| Formula | System | Theory | Remark | Result |
|---|---|---|---|---|
| InAlP₂ (space group P-4m2) in which Sn replaces 3.12% of the Al atoms (3.4×10²⁰ cm⁻³) | long-range-ordered alloy, periodic impurities in the neutral charge state, lattice vectors from r2SCAN before doping, defect point group -42m | r²SCAN | not checked against measurements | average Sn nearest-neighbor distance 2.601 Å; Sn off-center displacement 0.00 Å; total spin moment per impurity 0.82 μ_B; average first-nearest-neighbor (1NN) distance at the host site prior to substitution 2.389 Å |
| anatase TiO₂ (I41/amd) containing 9.1×10²⁰ cm⁻³ substitutional Sn on Ti sites (3.12% site fraction) | ordered array of charge-neutral dopants, undoped r2SCAN cell parameters, dopant point group -42m | r²SCAN | not checked against measurements | average Sn nearest-neighbor distance 2.026 Å; minimum nearest-neighbour distance of Sn 2.009 Å; maximum nearest-neighbour distance of Sn 2.061 Å; Sn off-center displacement 0.00 Å; average first-nearest-neighbor (1NN) distance at the host site prior to substitution 1.951 Å |